Within r2SCAN, Rh (rhodium) (No. 225) (uniaxial deformation normal to the (100) planes, Poisson effect suppressed) (remark: run without spin, though a magnetic state lies lower at the highest stress; past the first instability in r2SCAN) is found to have a bond length d of the most stretched Rh–Rh pair at a tensile strain of 30% of 3.116 Å.